Simulation summary

* trigonal strontium calcium oxide Sr2CaO3 (space group No. 164): DFT-r2SCAN valence band edge slope dE_v/dT at 300 K with fixed lattice parameters 0.30 meV/K, VBM ZPR (fixed lattice) 234 meV, phonon-induced shift of the valence band top at T = 300 K in a fixed cell 273 meV
* YSc3O6 (space group P21/m): DFT-r2SCAN valence band edge slope dE_v/dT at 300 K with fixed lattice parameters 0.17 meV/K, VBM ZPR (fixed lattice) 226 meV, phonon-induced shift of the valence band top at T = 300 K in a fixed cell 245 meV
* orthorhombic ordered ScOBr0.5Cl0.5 (space group No. 25): DFT-r2SCAN valence band edge slope dE_v/dT at 300 K with fixed lattice parameters 0.58 meV/K, VBM ZPR (fixed lattice) 204 meV, phonon-induced shift of the valence band top at T = 300 K in a fixed cell 331 meV
* tetragonal silver copper gallium selenide AgCuGa2Se4 (space group No. 82): DFT-r2SCAN valence band edge slope dE_v/dT at 300 K with fixed lattice parameters -0.04 meV/K, VBM ZPR (fixed lattice) 12 meV, phonon-induced shift of the valence band top at T = 300 K in a fixed cell -3 meV
* MgZn3S4 (space group P-43m): DFT-r2SCAN fixed-lattice dE_CBM/dT at 300 K -0.28 meV/K, ZPR_c at fixed lattice constants -57 meV, CB edge energy shift ΔE_c at 300 K excluding lattice expansion -113 meV
* MgZnO2 (space group Pna21): DFT-r2SCAN valence band edge slope dE_v/dT at 300 K with fixed lattice parameters 0.32 meV/K, VBM ZPR (fixed lattice) 240 meV, phonon-induced shift of the valence band top at T = 300 K in a fixed cell 293 meV
* Mg2Mo3O8 (space group P63mc): DFT-r2SCAN fixed-lattice dE_CBM/dT at 300 K -0.15 meV/K, ZPR_c at fixed lattice constants -331 meV, CB edge energy shift ΔE_c at 300 K excluding lattice expansion -352 meV
* luzonite-type In0.25Ga0.75As: DFT-r2SCAN valence band edge slope dE_v/dT at 300 K with fixed lattice parameters 0.13 meV/K, VBM ZPR (fixed lattice) 19 meV, phonon-induced shift of the valence band top at T = 300 K in a fixed cell 47 meV
* BaSi4O9 (space group P-6c2): DFT-r2SCAN valence band edge slope dE_v/dT at 300 K with fixed lattice parameters 0.43 meV/K, VBM ZPR (fixed lattice) 393 meV, phonon-induced shift of the valence band top at T = 300 K in a fixed cell 466 meV
* trigonal magnesium niobium oxide Mg3Nb6O11 (space group No. 164): DFT-r2SCAN (remark: By 300 K the gap moves by over half of itself, which is too much for a theory of second order) fixed-lattice dE_CBM/dT at 300 K -0.08 meV/K, ZPR_c at fixed lattice constants -110 meV, CB edge energy shift ΔE_c at 300 K excluding lattice expansion -117 meV
* orthorhombic yttrium fluoride (space group No. 62): DFT-r2SCAN fixed-lattice dE_CBM/dT at 300 K -0.84 meV/K, ZPR_c at fixed lattice constants -461 meV, CB edge energy shift ΔE_c at 300 K excluding lattice expansion -602 meV
* Ca2NF (space group Fd-3m): DFT-r2SCAN valence band edge slope dE_v/dT at 300 K with fixed lattice parameters 0.42 meV/K, VBM ZPR (fixed lattice) 306 meV, phonon-induced shift of the valence band top at T = 300 K in a fixed cell 379 meV
* monoclinic ordered In0.5Ga1.5O3 (space group No. 8): DFT-r2SCAN valence band edge slope dE_v/dT at 300 K with fixed lattice parameters 0.46 meV/K, VBM ZPR (fixed lattice) 295 meV, phonon-induced shift of the valence band top at T = 300 K in a fixed cell 380 meV
* orthorhombic calcium tantalum oxynitride (space group No. 26): DFT-r2SCAN fixed-lattice dE_CBM/dT at 300 K -0.04 meV/K, ZPR_c at fixed lattice constants -123 meV, CB edge energy shift ΔE_c at 300 K excluding lattice expansion -125 meV
* tetragonal cesium nickel fluoride Cs3NiF7 (space group No. 127): DFT-r2SCAN (remark: The zero-point shift is larger than 1.5 eV, far beyond any that we have tested, so it's doubtful; By 300 K the gap moves by over half of itself, which is too much for a theory of second order) valence band edge slope dE_v/dT at 300 K with fixed lattice parameters 1.49 meV/K, VBM ZPR (fixed lattice) 284 meV, phonon-induced shift of the valence band top at T = 300 K in a fixed cell 642 meV
* 3R-molybdenum sulfide selenide: DFT-r2SCAN fixed-lattice dE_CBM/dT at 300 K -0.18 meV/K, ZPR_c at fixed lattice constants -32 meV, CB edge energy shift ΔE_c at 300 K excluding lattice expansion -66 meV
* chalcopyrite cadmium germanium phosphide: DFT-r2SCAN valence band edge slope dE_v/dT at 300 K with fixed lattice parameters 0.06 meV/K, VBM ZPR (fixed lattice) 18 meV, phonon-induced shift of the valence band top at T = 300 K in a fixed cell 29 meV
* alpha-yttrium fluorosulfide (space group No. 129): DFT-r2SCAN fixed-lattice dE_CBM/dT at 300 K -0.10 meV/K, ZPR_c at fixed lattice constants -58 meV, CB edge energy shift ΔE_c at 300 K excluding lattice expansion -72 meV
* monoclinic ordered SiSe0.5S1.5 (space group No. 8): DFT-r2SCAN fixed-lattice dE_CBM/dT at 300 K -0.28 meV/K, ZPR_c at fixed lattice constants -85 meV, CB edge energy shift ΔE_c at 300 K excluding lattice expansion -138 meV
* Sc2TeSe2 (space group Immm): DFT-r2SCAN valence band edge slope dE_v/dT at 300 K with fixed lattice parameters 0.03 meV/K, VBM ZPR (fixed lattice) 17 meV, phonon-induced shift of the valence band top at T = 300 K in a fixed cell 23 meV
* ε-InSe (space group P-6m2): DFT-r2SCAN valence band edge slope dE_v/dT at 300 K with fixed lattice parameters 0.06 meV/K, VBM ZPR (fixed lattice) 20 meV, phonon-induced shift of the valence band top at T = 300 K in a fixed cell 32 meV
* clinoenstatite-type magnesium metagermanate: DFT-r2SCAN valence band edge slope dE_v/dT at 300 K with fixed lattice parameters 0.43 meV/K, VBM ZPR (fixed lattice) 340 meV, phonon-induced shift of the valence band top at T = 300 K in a fixed cell 403 meV
* rhombohedral gallium aluminum oxide GaAlO3 (space group No. 155): DFT-r2SCAN valence band edge slope dE_v/dT at 300 K with fixed lattice parameters 0.29 meV/K, VBM ZPR (fixed lattice) 345 meV, phonon-induced shift of the valence band top at T = 300 K in a fixed cell 385 meV
* rhombohedral hafnium disulfide (space group No. 166): DFT-r2SCAN fixed-lattice dE_CBM/dT at 300 K -0.06 meV/K, ZPR_c at fixed lattice constants -41 meV, CB edge energy shift ΔE_c at 300 K excluding lattice expansion -44 meV
* triclinic BaPF7 (space group No. 2): DFT-r2SCAN valence band edge slope dE_v/dT at 300 K with fixed lattice parameters 1.25 meV/K, VBM ZPR (fixed lattice) 511 meV, phonon-induced shift of the valence band top at T = 300 K in a fixed cell 782 meV
* calcite-type scandium borate (space group No. 167): DFT-r2SCAN valence band edge slope dE_v/dT at 300 K with fixed lattice parameters 0.41 meV/K, VBM ZPR (fixed lattice) 379 meV, phonon-induced shift of the valence band top at T = 300 K in a fixed cell 438 meV
* trigonal ordered MoSe0.5S1.5 (space group No. 156): DFT-r2SCAN fixed-lattice dE_CBM/dT at 300 K -0.16 meV/K, ZPR_c at fixed lattice constants -31 meV, CB edge energy shift ΔE_c at 300 K excluding lattice expansion -62 meV
* monoclinic thulium actinium tungsten nitride TmAcW2N6 (space group No. 15): DFT-r2SCAN valence band edge slope dE_v/dT at 300 K with fixed lattice parameters 0.18 meV/K, VBM ZPR (fixed lattice) 108 meV, phonon-induced shift of the valence band top at T = 300 K in a fixed cell 142 meV
* Zn2SnO4 (space group P4122): DFT-r2SCAN valence band edge slope dE_v/dT at 300 K with fixed lattice parameters 0.36 meV/K, VBM ZPR (fixed lattice) 259 meV, phonon-induced shift of the valence band top at T = 300 K in a fixed cell 314 meV
* tetragonal ordered Mg0.5Zn0.5Se (space group No. 115): DFT-r2SCAN valence band edge slope dE_v/dT at 300 K with fixed lattice parameters 0.32 meV/K, VBM ZPR (fixed lattice) 62 meV, phonon-induced shift of the valence band top at T = 300 K in a fixed cell 130 meV
* hexagonal zinc metatitanate: DFT-r2SCAN valence band edge slope dE_v/dT at 300 K with fixed lattice parameters 0.32 meV/K, VBM ZPR (fixed lattice) 258 meV, phonon-induced shift of the valence band top at T = 300 K in a fixed cell 301 meV
* monoclinic ordered Sc0.25Al0.75N (space group No. 8): DFT-r2SCAN valence band edge slope dE_v/dT at 300 K with fixed lattice parameters 0.34 meV/K, VBM ZPR (fixed lattice) 267 meV, phonon-induced shift of the valence band top at T = 300 K in a fixed cell 325 meV